Simulation summary

Within harmonic transition-state theory on RPBE//rev-vdW-DF2, the reaction chd* → cyclo[CCHCH2CH2CHCH]* + H* on Co(0001) (chd: 1,3-cyclohexadiene) is found to have a log10 of the forward rate constant in s⁻¹ (200 °C) of 7.3, a log10 of the forward rate constant in s⁻¹ (300 °C) of 8.4, a log10 of the forward rate constant in s⁻¹ (400 °C) of 9.1, a log10 of the backward rate constant in s⁻¹ (300 °C, per site at unit coverages) of 9.3 and a log10 of the reaction probability per collision from the gas (300 °C) of -9.6.

Within harmonic transition-state theory on rev-vdW-DF2, the reaction Ru(Me-amd)* + O* → Ru(CH3NC(CH3)NCH2)* + OH* on Ru(10-15) (Me-amd: N,N'-dimethylacetamidinate) (remark: this method missed its lab check on barriers) is found to have a log10 of the forward rate constant in s⁻¹ (200 °C, per site at unit coverages) of -2.5, a log10 of the forward rate constant in s⁻¹ (300 °C, per site at unit coverages) of 0.1, a log10 of the forward rate constant in s⁻¹ (400 °C, per site at unit coverages) of 2.0 and a log10 of the backward rate constant in s⁻¹ (300 °C, per site at unit coverages) of 0.6.

the reaction WCl5* + SiI3* → WCl4* + SiClI3* on Si-terminated tetragonal WSi2(112) was studied in harmonic transition-state theory on rev-vdW-DF2 (remark: this method missed its lab check on barriers; a much lower path may exist; a reactant or product has no intact minimum; further bonds break past the saddle), where its log10 of the forward rate constant in s⁻¹ (200 °C, per site at unit coverages) equals 1.0, its log10 of the forward rate constant in s⁻¹ (300 °C, per site at unit coverages) equals 3.1 and its log10 of the forward rate constant in s⁻¹ (400 °C, per site at unit coverages) equals 4.5.

Within harmonic transition-state theory on RPBE//rev-vdW-DF2, the reaction SiC* → C* + Si* on Si-terminated NbSi2(10-12) is found to have a log10 of the forward rate constant in s⁻¹ (200 °C) of -0.3, a log10 of the forward rate constant in s⁻¹ (300 °C) of 2.1, a log10 of the forward rate constant in s⁻¹ (400 °C) of 3.7 and a log10 of the backward rate constant in s⁻¹ (300 °C, per site at unit coverages) of 9.2.

Within harmonic transition-state theory on RPBE//rev-vdW-DF2, the reaction CH2N* → CH2* + N* on Ni/Si-terminated NiSi(111) is found to have a log10 of the forward rate constant in s⁻¹ (200 °C) of -2.6, a log10 of the forward rate constant in s⁻¹ (300 °C) of 0.3, a log10 of the forward rate constant in s⁻¹ (400 °C) of 2.3 and a log10 of the backward rate constant in s⁻¹ (300 °C, per site at unit coverages) of -0.4.

the reaction Al(C2H5)3Cl* + TiCpCl2* → Ti(C2H5)CpCl2* + Al(C2H5)2Cl* on Al-terminated γ-TiAl(110) was studied in harmonic transition-state theory on RPBE//rev-vdW-DF2 (remark: may include the slab's own magnetism; a lower path, on which other bonds change too, may exist; only an estimate, as no saddle converged; further bonds break past the saddle), where its log10 of the forward rate constant in s⁻¹ (200 °C, per site at unit coverages) equals -9.3, its log10 of the forward rate constant in s⁻¹ (300 °C, per site at unit coverages) equals -5.6 and its log10 of the forward rate constant in s⁻¹ (400 °C, per site at unit coverages) equals -2.9.

the reaction Ir(MeCp)(chd)* + O* → Ir(cyclo[CH2CHCHCHCHCH])(MeCp)* + OH* on Ir(111) precovered with 7.4 O per nm² (1.61 nm² cell, chd: 1,3-cyclohexadiene) was studied in harmonic transition-state theory on rev-vdW-DF2 (remark: this method missed its lab check on clean surfaces' barriers; an adsorbed state may be short-lived; the barrier may be too high, as the path starts above the reactants' lowest state; may be too fast, as any rise to the separated fragments isn't counted), where its log10 of the forward rate constant in s⁻¹ (200 °C, per site at unit coverages) equals 5.3, its log10 of the forward rate constant in s⁻¹ (300 °C, per site at unit coverages) equals 6.8 and its log10 of the forward rate constant in s⁻¹ (400 °C, per site at unit coverages) equals 7.8.

Within harmonic transition-state theory on RPBE//rev-vdW-DF2, cyclo[CH2CH2CH2CH2CH]* → cyclo[CH2CH2CH2CHCH]* + H* on Rh(211) is found to have a log10 of the forward rate constant in s⁻¹ (200 °C) of 12.8, a log10 of the forward rate constant in s⁻¹ (300 °C) of 12.8, a log10 of the forward rate constant in s⁻¹ (400 °C) of 12.9 and a log10 of the backward rate constant in s⁻¹ (300 °C, per site at unit coverages) of 7.8.